Calculations on Heusler SnMnRh$_2$ with the RPA on a reaction (on r2SCAN's orbitals) yield a reaction energy for release of solid Mn (RPA) of 1.21 eV per Mn atom.